First-principles data

* GaAs, Ru_Ga defect, charge +1: DFT-r2SCAN mean Bader charge on 4 As atoms at 2.4 Å from the defect centre -0.46 e, mean Bader charge on 11 Ga atoms at 4.0 Å from the defect centre 0.65 e